AlN(10-10) covered by NbAl3 was studied in r2SCAN with HSE06 band edges (remark: this method failed its lab check), where its n-type Schottky barrier equals 2.49 eV and its p-type Schottky barrier equals 3.12 eV.

Within r2SCAN with HSE06 band edges, Ga2AsP(110) covered by ScRu (remark: this method failed its lab check) is found to have an n-type Schottky barrier of 0.93 eV and a p-type Schottky barrier of 0.88 eV.

GaAs(110) covered by PtAl2 was studied in r2SCAN with HSE06 band edges (remark: this method failed its lab check), where its n-type Schottky barrier equals 0.60 eV and its p-type Schottky barrier equals 0.63 eV.

AlGaSb2(001) covered by AuPb2 was studied in r2SCAN with HSE06 band edges (remark: this method failed its lab check), where its n-type Schottky barrier equals 0.62 eV and its p-type Schottky barrier equals 0.22 eV.

Within r2SCAN with HSE06 band edges, N-terminated diamond(100) covered by TiSi (remark: this method failed its lab check) is found to have an n-type Schottky barrier of 3.85 eV and a p-type Schottky barrier of 1.45 eV.

InP(110) covered by α-FeSi2 was studied in r2SCAN with HSE06 band edges (remark: this method failed a lab check: a barrier's change between two contacts on one III–V crystal; this method failed a lab check: a barrier's change between two nitrides or other such compounds on Si or Ge), where its n-type Schottky barrier equals 0.29 eV and its p-type Schottky barrier equals 1.05 eV.

Pt3In on SiGe(110) was studied in r2SCAN with HSE06 band edges (remark: this method failed its lab check), where its n-type Schottky barrier equals 0.82 eV and its p-type Schottky barrier equals 0.22 eV.

Within r2SCAN+rVV10 with HSE06 band edges, a face-centered cubic Pt(110)/cubic GaN(110) stack (remark: this method failed a lab check: a barrier's change between two metals on one substrate) is found to have an n-type Schottky barrier of 1.24 eV and a p-type Schottky barrier of 1.77 eV. When Pt on GaN is measured, the Schottky barrier for electrons is 1.1 eV ((0001) face, laterally homogeneous, image-force corrected, I/V) and the Schottky barrier for holes is 1.4 eV (p-type, chemically cleaned, air-exposed, SXPS).

Within r2SCAN+rVV10 with HSE06 band edges, a D8m W5Si3(110)/cubic SrCl2(110) stack (remark: this method failed a lab check: a barrier's change between two metals on one substrate) is found to have an n-type Schottky barrier of 2.17 eV and a p-type Schottky barrier of 4.48 eV.

the interface between amorphous Sc0.6Tb0.4O1.5 and Si was studied in r2SCAN with hybrid band edges (remark: a learned potential made the glass; this method failed its lab check; 4f levels left out), where its CBO (Sc0.6Tb0.4O1.5 relative to Si) equals 1.682 eV and its VBO (barrier for holes) equals 2.811 eV.

NiP3 on AlGaAs2(001) was studied in r2SCAN with HSE06 band edges (remark: this method failed its lab check), where its n-type Schottky barrier equals 0.68 eV and its p-type Schottky barrier equals 1.06 eV.

Within r2SCAN+rVV10 with HSE06 band edges, the PtTe2–monolayer TiS3 interface (remark: this method failed a lab check: a barrier's change between two contacts, against spectra) is found to have an n-type Schottky barrier of 0.295 eV and a p-type Schottky barrier of 0.82 eV.

Within r2SCAN with HSE06 band edges, CdTe(001) covered by CoAl (remark: this method failed a lab check: a barrier's change between two contacts on one III–V crystal; this method failed a lab check: a barrier's change between two nitrides or other such compounds on Si or Ge) is found to have an n-type Schottky barrier of 0.38 eV and a p-type Schottky barrier of 0.86 eV.

Within r2SCAN+rVV10 with HSE06 band edges, a cubic Nb3Sn(110)/β-TeO3(01-12) stack (remark: this method failed a lab check: a barrier's change between two metals on one substrate) is found to have an n-type Schottky barrier of -0.31 eV and a p-type Schottky barrier of 3.46 eV.

a hexagonal Zr(0001)/columbite-type MgNb2O6(100) stack was studied in r2SCAN+rVV10 with HSE06 band edges (remark: this method failed a lab check: a barrier's change between two metals on one substrate), where its n-type Schottky barrier equals 0.89 eV and its p-type Schottky barrier equals 4.29 eV.

Within r2SCAN with HSE06 band edges, InAs(100) covered by Cr3Si (remark: this method failed a lab check: a barrier's change between two contacts on one III–V crystal; this method failed a lab check: a barrier's change between two nitrides or other such compounds on Si or Ge) is found to have an n-type Schottky barrier of -0.51 eV and a p-type Schottky barrier of 0.76 eV.

Within r2SCAN+rVV10 with HSE06 band edges, R-3m Pt3Te4(0001) on Pnnm RuAs2(010) (remark: this method failed a lab check: a barrier's change between two metals on one substrate) is found to have an n-type Schottky barrier of 0.02 eV and a p-type Schottky barrier of 0.98 eV.

Within r2SCAN with HSE06 band edges, AlN(0001) covered by Zr2Rh (remark: this method failed its lab check) is found to have an n-type Schottky barrier of 2.86 eV and a p-type Schottky barrier of 2.74 eV.

an orthorhombic Ru2Si(001)/cubic ThO2(111) stack was studied in r2SCAN+rVV10 with HSE06 band edges (remark: this method failed a lab check: a barrier's change between two metals on one substrate), where its n-type Schottky barrier equals 2.45 eV and its p-type Schottky barrier equals 3.58 eV.

Within r2SCAN+rVV10 with HSE06 band edges, an orthorhombic Cu2GeTe3(010)/tetragonal TeO2(101) stack (remark: this method failed a lab check: a barrier's change between two metals on one substrate) is found to have an n-type Schottky barrier of 1.53 eV and a p-type Schottky barrier of 2.59 eV.

ZrZn on BeTe(110) was studied in r2SCAN with HSE06 band edges (remark: this method failed its lab check), where its n-type Schottky barrier equals 1.32 eV and its p-type Schottky barrier equals 1.09 eV.

Within r2SCAN with HSE06 band edges, 3C-SiC(110) covered by TiAl3 (remark: this method failed its lab check) is found to have an n-type Schottky barrier of 0.63 eV and a p-type Schottky barrier of 1.59 eV.

amorphous Pr0.8B0.2O1.5 on monolayer WS2 was studied in r2SCAN with hybrid band edges (remark: a learned potential made the glass; this method failed its lab check; 4f levels left out), where its CBO (Pr0.8B0.2O1.5 relative to WS2) equals 3.317 eV and its VBO (barrier for holes) equals 0.06 eV.

CdSe(10-10) covered by Er3Si5 was studied in r2SCAN with HSE06 band edges (remark: this method failed a lab check: a barrier's change between two contacts on one III–V crystal; this method failed a lab check: a barrier's change between two nitrides or other such compounds on Si or Ge; 4f levels left out), where its n-type Schottky barrier equals -0.39 eV and its p-type Schottky barrier equals 1.81 eV.